Computed values

optB88-vdW//rev-vdW-DF2 run on reaction Ru(Me-amd)2(CO)2* → Ru(Me-amd)2(CO)* + CO* on Ru(10-15), Me-amd: N,N'-dimethylacetamidinate (remark: this method puts whole depositions too far uphill) finished: reaction energy E_rxn, non-interacting separate adsorbates = -1.07 eV